First-principles data

compound, space group, system, functional, remark, result
monoclinic Ag₃Tl₃Te₅Se, "Cm, #8", -, r2SCAN+SOC, -, density of states within about 0.4 eV of the Fermi level 0.595 states/eV per atom
monoclinic Mo₃SSe₄Te, "Cm, #8", -, TASK, doubtful, mean electron mass 0.82 m_e
Ag4Au4Se3S, Cm, -, r2SCAN, -, mean electron mass 0.16 m_e
Al3PAsSb, P3m1, +0.8% biaxial strain in the (11-20) plane, HSE06, -, calculated band gap 1.06 eV
tetragonal MgZnS₂, "P4̄m2, #115", -, r2SCAN, -, volume 21.0 Å³/atom
tetragonal CuHg₂AlSe₄, "I4̄, #82", -, PET-MAD-S 1.6 (machine-learned potential), -, bulk modulus 56 GPa
orthorhombic K₂MgH₃F, "Immm, #71", (001)-plane biaxial strain: -1%, PBEsol, -, static permittivity 7.4
trigonal TiNb₂MoN₄, "P3m1, #156", -, BLYP, -, density of states within about 0.2 eV of the Fermi level 0.469 states/eV per atom